rev-vdW-DF2//r²SCAN+rVV10 gives the reaction CH3* + H* → CH4(g) (recombinative desorption) at the two atoms of one dimer (Ga-CH3 and As-H) on otherwise clean α phase of the c(4×4) reconstruction of GaAs(001) (at the center dimer of a dimer block, 1.28 nm² supercell) (remark: not checked against measurements; the surface rearranged as it relaxed) a reaction energy including product desorption of -0.39 eV, a reaction energy, final state = products on the surface before desorption of -0.52 eV and an E_des of the gaseous product of 0.12 eV.

RPBE//r²SCAN+rVV10 gives the reaction Ga(C2H5)2* → GaC2H5* + H* + C2H4(g) (β-hydride elimination; the group's β H atom goes to a surface Al atom that is three or more bonds from its site) at two bonded surface atoms (Al-H and As-Ga(C2H5)2) on AlAs (110) surface, otherwise clean (A = 1.36 nm² per surface cell) (remark: not checked against measurements) a reaction energy including product desorption of 0.63 eV, a reaction energy, final state = products on the surface before desorption of 0.65 eV and an E_des of the gaseous product of -0.01 eV.

HSE06+D3(BJ)//r²SCAN+rVV10 gives Bi4 supported on 4H-SiC(0001) with one H bonded to every surface Si atom (no chemical reaction with the support) (remark: the same calculation in r2SCAN+rVV10 missed its lab check) a relative energy of the upright or heaped isomer with respect to the flat-lying isomer of -1.55 eV.

optB88-vdW//rev-vdW-DF2 gives the reaction IrCp(CO)2* + O* → Ir(cyclo[CCHCHCHCH])(CO)2* + OH* on Ir(111) precovered with 7.4 O per nm² (in-plane cell area 1.61 nm²) (remark: the same calculation in rev-vdW-DF2 missed its lab check on clean surfaces' barriers; it binds differently on the clean surface; the clean surface's cell may differ in width) a difference in gas-referenced transition-state energy between the covered and clean surfaces (covered − clean) of 2.45 eV.